DFT results

AlCo2Ni (R3m) / MS1 / density of states within about 0.4 eV of the Fermi energy: 0.693 states/eV per atom / spin polarization near EF: -33.10 % / largest local spin magnetic moment μ_spin: 1.837 μ_B
Ba6GaSb2 (P31m), neutral Ga-on-Sb antisite, 27-atom cell / DFT (PBEsol) / density of states within about 0.4 eV of the Fermi energy: 0.855 states/eV per atom
InMg2Rh3 (P4/mmm) / r²SCAN+SOC / density of states within about 0.4 eV of the Fermi energy: 0.438 states/eV per atom
Ba4LaO12Ru3 (C2/m), ruthenium-site iron (Fe_Ru) (site 1 of 2), 1 out of 6 / DFT (PBEsol) / density of states within about 0.4 eV of the Fermi energy: 0.400 states/eV per atom / spin polarization near EF: -23.28 % / M_tot per cell: 10.02 μ_B / largest local spin magnetic moment μ_spin: 1.616 μ_B